low-cristobalite SiO2(101) carrying 4.9 single (Q³) SiOH groups per 100 Å², reaction Zn-O-H* + SiH(NMe2)3 → Zn-O-SiH(NMe2)2* + HNMe2 (next cycle's ligand exchange; following O-H* + ZnMe2 → O-ZnMe* + CH4 and then O-ZnMe* + H2O → O-Zn(OH)* + CH4; the grafted Zn is bonded to one O and one OH of the surface), 1.63 nm² cell by HSE06-D3(BJ)//r2SCAN+rVV10 (remark: the reference surface relaxed to a lower form) => vacuum-referenced LUMO level of the slab after the step and desorption of any gaseous product -1.01 eV